| crystal | symmetry | system | theory | result |
|---|---|---|---|---|
| BaCuP | P63/mmc | - | vdW-DF | density of states within about 0.2 eV of the Fermi level 0.064 states/eV per atom |
| In2BAs3 | P3m1 | +3% biaxial strain in the (0001) plane, other dimensions held | DFT (PBE) | density of states within about 0.2 eV of the Fermi level 0.071 states/eV per atom; mean in-plane stress, positive in tension 3.269 GPa |